Calculated properties

Within PBE0-D3(BJ)/SMD//B3LYP-D4, aqueous Si–N bond cleavage in Si(NH2)2F-N(SiH3)2 (Si3N4 cluster model) by H2O with the assistance of H3PO4 (3 further explicit waters, etchant at 1 mol/L, associative path) (remark: this method missed its lab check; ωB97M-V's Si-N barriers are far below those from measured etch rates) is found to have a free energy of activation ΔG_act (25 °C, max. rise from reactants or any prior minimum) of 24.6 kJ mol⁻¹ and a log10(k_Eyring/s⁻¹) per bond at 25 °C with 1 mol/L etchant of 8.5.